First-principles data

a bilayer of GaSe-type GaInSe2 (Se-Ga-In-Se from the bottom) on ZrSe2 midway between AbC AccA and AbC BaaB stacking, sites lettered from the bottom, anions in capitals, strained to a common lattice | HSE06-D3(BJ) on r²SCAN+rVV10 geometries (remark: not checked against measurements) | potential step (top vacuum minus bottom vacuum) -276.1 mV
antiparallel bilayer CdBr2 with AbC AcB stacking, sites lettered from the bottom, anions in capitals | optB86b-vdW (remark: not checked against measurements) | potential step (top vacuum minus bottom vacuum) 2.6 mV | wavenumber of the rigid-layer shear mode 13.1 1/cm | wavenumber of the rigid-layer breathing mode 25.9 1/cm | difference in mean electrostatic potential at the atomic sites (upper layer minus lower) 2.9 mV
antiparallel bilayer of GaSe-type AlSe on ZrS2 in AbC CbbC stacking, sites lettered from the bottom, anions in capitals, strained to a common lattice | rev-vdW-DF2 (remark: not checked against measurements) | potential step (top vacuum minus bottom vacuum) 207.1 mV
a parallel bilayer of CdI2-type ZnBr2 on SnS2 in AbC AbC stacking, sites lettered from the bottom, anions in capitals, strained to a common lattice | optB86b-vdW (remark: not checked against measurements) | potential step (top vacuum minus bottom vacuum) 133.2 mV | wavenumber of the rigid-layer shear mode 16.5 1/cm | wavenumber of the rigid-layer breathing mode 30.4 1/cm